DFT results

[r2SCAN] SrLaAlTiO6 [Pmmm, orthorhombic]: net magnetic moment μ = 0.0 μB/atom
[r2SCAN+rVV10, against HSE06's band edges] MgInAl2AsSe4 [P1, triclinic], nitrogen atom occupying a selenium lattice site: N acceptor binding energy measured from the VBM = 0.83 eV, deepest defect transition level, from the nearer of the VBM and CBM = 0.83 eV
[PBEsol] Ti5Ta [P6/mmm]: V/N = 17 Å^3/atom
[r2SCAN+rVV10] Nb3W2Si3C [P63/mcm, hexagonal], (11-20) surface: surface energy σ = 2.6 J/m^2
[r2SCANh] Zn5HfV5BO21 [P1, triclinic]: formation energy from the elements = -2.4 eV/atom
[r2SCAN] Na2Sn2W3O12 [I213, cubic], (211) surface (remark: perhaps lowered by a distortion): surface energy σ = 0.3 J/m^2
[r2SCAN] Mo3GaSi5 [P2, monoclinic]: B0 = 211 GPa
[HSE06] K19BaO(CN2)8F3 [C2, monoclinic]: computed SOC-corrected band gap = 4.53 eV